Computed values

RS-DDH run on orthorhombic La3ScO6 (Cmc21, orthorhombic), O-site P (site 1 of 4), 1 in 24 finished: calculated widest gap near the Fermi level = 2.621 eV, calculated gap between filled and empty levels = 1.913 eV, net spin moment of the cell = 1 μB, largest spin moment on one atom = 0.453 μB
HSE run on orthorhombic Cu2InAlO4 (Pmma, orthorhombic), Cu-site Ag (site 1 of 2), 1 in 8 finished: calculated widest gap near the Fermi level = 2.246 eV, calculated gap between filled and empty levels = 2.246 eV